First-principles data

compound & system & functional & mean H–Hf distance (defect H to 2 Hf neighbours) [Å] \\
\hline
m-HfO₂ & hydrogen interstitial defect paired with tin on the hafnium site, C1-symmetric defect with net charge -1 & HSE06 at r2SCAN's lattice & 2.052 \\